{"formula": "Ti₆VMoC₄", "sg": "R3m", "case": "neutral Va(C) defect (next to 6 Ti), 24-atom simulation cell", "xc": "PBEsol", "DOS within ~0.4 eV of E_F [states/eV per atom]": 0.857}
{"formula": "Nb₃CN₂", "sg": "Immm", "case": "neutral C(N) defect, 30-atom simulation cell", "xc": "WC", "DOS within ~0.4 eV of E_F [states/eV per atom]": 0.395}
{"formula": "Zr₂Ti₃NbN₆", "sg": "Pm", "xc": "PBEsol", "DOS within ~0.4 eV of E_F [states/eV per atom]": 0.388}
{"formula": "Cu₂ZnGeS₂Te₂", "sg": "Fmm2", "case": "neutral Zn(Te) defect, 32-atom simulation cell", "xc": "HSE06", "DOS within ~0.4 eV of E_F [states/eV per atom]": 0.050}